Computed values

Calculations on Cd2SnGeO6 (R3) with PBEsol0 yield a calculated smallest direct gap of 3.222 eV.

With mBJ, we obtain for Al3GaO8Zn2 (Cm, monoclinic) (-3% biaxial strain in the (010) plane) a calculated smallest direct gap of 4.158 eV.

Calculations on BiC2Nb (R3m, rhombohedral) (on the lattice of BiVC2) with PBE+D3(BJ) (remark: doubtful: the gap is so narrow that the bands may be crossed or inverted) yield a calculated smallest direct gap of 0.708 eV.

With mBJ, we obtain for Al2BN3 (P3m1, trigonal) a calculated smallest direct gap of 5.503 eV.

With r2SCAN0, we obtain for S3SeTeZn5 (R3m, rhombohedral) (-3.6% biaxial strain in the (0001) plane) a calculated smallest direct gap of 1.822 eV.

With GGA-PBE, we obtain for LaBiAl2O6 (I-42m) a calculated smallest direct gap of 2.494 eV.

Calculations on Ca2O6TiZr (P4mm, tetragonal) with HSE yield a calculated smallest direct gap of 4.703 eV.

With GGA-PBEsol, we obtain for Ag3Cu5O4 (Cm, monoclinic) (+1.6% uniaxial strain along [001]) a calculated smallest direct gap of 0.336 eV.